GFN1-xTB (tight binding) gives tetragonal platinum(II) sulfide (ε$_{biax}$ = +0.75% in the (001) plane) (remark: doubtful: it relaxed to a cell whose proportions differ from the given one's by over 8%) a lowest ω$_{opt}$(Γ) (< 0 if imaginary) of 76.30 1/cm.